{"formula": "first transition state in the aqueous cleavage of the Si-H bond of SiH(SiH3)2-H (a cluster model of silicon) by OH⁻", "case": "6 further explicit waters, etchant at 1 mol/L, associative path; at this point: Si-O forms", "xc": "B3LYP-D4/C-PCM", "Si–H(leaving group) distance [angstrom]": 1.541, "unsigned wavenumber of the imaginary mode [cm⁻¹]": 107, "d(Si–O) of the forming bond [angstrom]": 2.241, "entering group–reaction centre–leaving group angle [deg]": 178}
{"formula": "OH-terminated amorphous HfO2 (6.7 OH nm⁻²)", "case": "reaction O-H* + HfCp(NMe2)3 → O-Hf(C5H5)(NMe2)2* + HNMe2 (HfCp(NMe2)3 = (cyclopentadienyl)tris(dimethylamido)hafnium) at a full inhibitor layer of ethanethiol (bound by EtSH + OH* → C2H5S* + H2O; 3.3 per nm²), 1.19 nm² cell", "xc": "HSE06-D3(BJ)//r2SCAN+rVV10", "remark": "not checked against measurements; a surface atom is drawn up, over an unknown barrier; an unconfirmed saddle; one patch of a glass that a learned potential made", "ΔETS (vs. separated reactants) [eV]": -0.22, "ΔE‡ (from the adsorbed state) [eV]": 0.79, "transition-state energy difference between the inhibited and uninhibited surfaces (inhibited − uninhibited, each at its best site) [eV]": 1.53}
{"formula": "gas-phase abstraction from GeH4 by OH to form GeH3 and H2O", "xc": "ωB97X-D3(BJ)", "length of the reacting Ge–H bond in the first reactant [angstrom]": 1.53, "BO_Mayer(Ge–H) of the reacting bond in reactant 1": 0.96, "Ge partial charge in the first reactant (Hirshfeld scheme) [e]": 0.24}
{"formula": "isolated Cu adatom on 2 ML of pseudomorphic Cu on Ir(111)", "xc": "transition-state theory on PBEsol with r2SCAN+rVV10's prefactor", "remark": "not checked against measurements; the added element's arrangement is assumed; only a scale, as the barrier is under 3 kT", "adatom hop rate per path along the easy diffusion direction at 25 °C [s⁻¹]": 3.8e+11, "adatom hop rate per path along the easy diffusion direction at 100 °C [s⁻¹]": 5.4e+11, "adatom hop rate per path along the easy diffusion direction at 250 °C [s⁻¹]": 8.1e+11, "adatom hop rate per path along the easy diffusion direction at 400 °C [s⁻¹]": 1e+12}
{"formula": "a-InGaZnO4 at a low density of 5.53 g/cm³", "case": "O atom (bonded to 1 In, 1 Ga and 1 Zn; 3.54 Å from the defect) at interstitial H (charge -1; as H on metal; nearest metals In at 1.7 Å, Zn at 2.7 Å, In at 2.7 Å, Zn at 3.9 Å and Ga at 3.9 Å)", "xc": "r²SCAN", "remark": "not checked against measurements; a learned potential made the glass; usually not the lowest form at this charge; includes a lasting rearrangement of the glass; without the cell's charged background, about 0.2 eV higher per unit of positive charge; with the core hole its sign may differ", "initial-state contribution to the O 1s binding energy shift from the average over O atoms in the defect-free film [eV]": 0.02, "defect-induced initial-state shift in the O 1s binding energy of the same atom [eV]": 0.42}
{"formula": "gas-phase reaction Hf(NMe2)3(OtBu) → Hf(NMe2)3(OH) + Me2C=CH2", "xc": "CCSD(T)//PBE0-D3(BJ)", "remark": "not checked against measurements", "one-step enthalpic barrier at 298 K [kJ mol⁻¹]": 264.7}
{"formula": "second transition state in the aqueous cleavage of the Si-N bond of Si(NHSiH3)F2-NHSiH3 (a cluster model of silicon nitride) by acid hydrolysis with H3O⁺", "case": "3 further explicit waters, etchant at 1 mol/L, associative path; at this point: H transfer", "xc": "ωB97M-V/SMD//B3LYP-D4", "Wiberg bond index (WBI) for the Si-N bond to the departing group": 0.51, "partial charge on the central Si from IAO population analysis [e]": 1.91, "leaving N atom charge (IAO) [e]": -0.95}
{"formula": "bare Ru(0001)", "case": "ordered monolayer of the thiol C11H25NS (R-SH → RS* + ½ H2, R = 11-aminoundecyl), 4.54 molecules per nm², 2 per cell", "xc": "optB88-vdW on rev-vdW-DF2 geometries", "remark": "not checked against measurements", "energy change per molecule on reaction of the gas with the uncoated surface (negative if energy is released) [eV]": -3.43}
{"formula": "clean copper (111) surface", "case": "reaction HfCp(NMe2)3 → C11H22HfN3* + H* (by C-H scission; HfCp(NMe2)3 = (cyclopentadienyl)tris(dimethylamido)hafnium) at a full inhibitor layer of butanethiol (bound by BuSH → C4H9S* + ½ H2; 6.1 per nm²), less one molecule per cell,, 1.48 nm² cell, gas at 10 Pa", "xc": "transition-state theory on optB88-vdW//r2SCAN+rVV10", "remark": "not checked against measurements; a product has no bond to the surface, and might desorb; a surface atom is drawn up, over an unknown barrier; an unconfirmed saddle; assumes that the H is carried off; with estimated vibrations", "log10(net TOF / s⁻¹) at 150 °C, without competing reactions": -19.3, "log10(net TOF / s⁻¹) at 250 °C, without competing reactions": -16.1, "log10(net TOF / s⁻¹) at 350 °C, without competing reactions": -13.9}
{"formula": "surface decomposition of SiHCl3* to SiHCl2* + Cl* on the Si termination of NbSi2(10-12)", "xc": "r2SCAN+rVV10//rev-vdW-DF2", "remark": "the same calculation in rev-vdW-DF2 missed its lab check; the path may rise further; only an estimate, as no saddle converged", "activation barrier relative to the adsorbed reactant [eV]": 0.03, "ETS − E(gas-phase reactant) [eV]": -0.37}
{"formula": "dissociative electron capture by gaseous PH2I to give PH2⁻ and atomic iodine", "xc": "ωB97M-V//ωB97X-D3(BJ)", "remark": "not checked against measurements", "minimum energy thermochemically required for the reaction at 0 K [eV]": 0.87}
{"formula": "gas-phase dissociative ionization e⁻ + HfH(NMe2) → Hf(NMe2) + H⁺ + 2 e⁻", "xc": "r2SCAN-D4//ωB97X-D3(BJ)", "remark": "not checked against measurements; the spin-orbit correction may lower a closed shell slightly too much", "minimum energy thermochemically required for the reaction at 0 K [eV]": 16.57}